{"formula": "TiTaNi", "sg": "No. 69", "xc": "optPBE-vdW", "N(E) within ~0.2 eV of EF [states/eV per atom]": 1.055}